A Ta atom occupying an Al lattice site (TaAl) in corundum (Al2O3) (charge 0, spin 1, about C3 symmetry, nucleus: Al with 6 O at 1.84 to 1.98 Å, 3.57 Å from the atom with the most spin, mean of 3 alike) was studied in PBEsol on HSE06 geometries (remark: the sign means little, as η is near 1), where its quadrupole coupling eQVzz/h of ²⁷Al equals 2.26 MHz. The Ga–vacancy complex (GaAl–VAl) in wurtzite AlN [P63mc, hexagonal] (charge -2, spin 1/2, about Cs symmetry, nucleus: Al with 4 N at 1.86 to 1.90 Å, 1.86 Å from the atom with the most spin, mean of 2 alike) was studied in DFT-HSE06, where its quadrupole coupling eQVzz/h of ²⁷Al equals 3.73 MHz, its field-gradient asymmetry η equals 0.82, its net spin on the atom (in its Voronoi cell) equals 0.001 electrons, its net s spin on the atom (in its PAW sphere) equals -0.003 electrons, its net p spin on the atom (in its PAW sphere) equals -0.005 electrons and its net d spin on the atom (in its PAW sphere) equals 0.004 electrons. Within DD-PBE0 on HSE06 geometries, the Al–Nb complex (AlHf–NbHf) in monoclinic HfO2 (charge +1, spin 1/2, about C1 symmetry, nucleus: Al with 6 O at 1.84 to 2.09 Å, part of the defect, 2.07 Å from the atom with the most spin) (remark: a lower, rearranged state exists; the sign means little, as η is near 1) is found to have a quadrupole coupling eQVzz/h of ²⁷Al of -6.09 MHz. The Al–F complex (AlGe–FO) in quartz-type GeO2 (charge -1, spin 1/2, about C1 symmetry, nucleus: Al with 3 O at 1.72 to 1.74 Å and 1 F at 1.73 Å, part of the defect, 3.28 Å from the atom with the most spin) was studied in PBEsol on HSE06 geometries (remark: this charge is never the stable one), where its quadrupole coupling eQVzz/h of ²⁷Al equals 6.19 MHz and its net spin on the atom (in its Voronoi cell) equals 0.004 electrons. Within PBEsol on HSE06 geometries, the Al–P complex (AlSi–PSi) in zircon-type HfSiO4 (charge +1, spin 1/2, about Cs symmetry, nucleus: Al with 4 O at 1.70 to 1.81 Å, part of the defect, 1.81 Å from the atom with the most spin) (remark: the sign means little, as η is near 1) is found to have a quadrupole coupling eQVzz/h of ²⁷Al of 10.7 MHz. Within PBEsol on HSE06 geometries, Al on Mg's site next to a vacancy of Mg in MgO [Fm-3m] (charge 0, spin 1/2, about Cs symmetry, nucleus: Al with 6 O at 1.91 to 2.06 Å, part of the defect, 3.58 Å from the atom with the most spin) (remark: HSE06, which gave the structure, may spread the hole too far; its structure isn't quite that of the measured centre) is found to have a quadrupole coupling eQVzz/h of ²⁷Al of -2.03 MHz and a net spin on the atom (in its Voronoi cell) of 0.000 electrons.